bare Ru(0001) versus α-cristobalite SiO2(101) with 4.9 Si-H per nm², initial uptake of bis(cyclopentadienyl)ruthenium with no inhibitor, precursor gas at 10 Pa
functional: transition-state theory on optB88-vdW//r²SCAN+rVV10 (no better than guessing on published processes)
remark: r2SCAN+rVV10 missed its lab check on sticking probabilities; first steps on ideal surfaces, not a film's selectivity; this approach missed its lab check on selectivity; uptake on Ru(0001) may be too high
log10 of the uptake rate on Ru(0001) over that on H-terminated cristobalite (150 °C): 25.7
log10 of the uptake rate on Ru(0001) over that on H-terminated cristobalite (250 °C): 20.6
log10 of the uptake rate on Ru(0001) over that on H-terminated cristobalite (350 °C): 17.2